DFT results

According to r²SCAN, SrNiAu11 (space group #12) has a partial DOS of Sr 4d states at EF per eV and Sr atom of 0.22, a partial DOS of Ni 3d states at EF per eV and Ni atom of 1.11 and a partial DOS of Au 5d states at EF per eV and Au atom of 0.079.